Computed values

Crystal; Case; Functional; Remark; Log10 of the permeability in mol/(m s Pa) (dilute gas, 200 °C, median over 5 cells); Log10 of the permeability in mol/(m s Pa) (dilute gas, 400 °C, median over 5 cells); Log10 of the permeability in mol/(m s Pa) (dilute gas, 900 °C, median over 5 cells)
amorphous phase of SiO₂; one CO2 molecule; transition-state theory on r2SCAN+rVV10; "not checked against measurements; a learned potential made the glass; uncertain by an order of magnitude or more; a real film may be far more permeable"; -22.4; -20.5; -18.3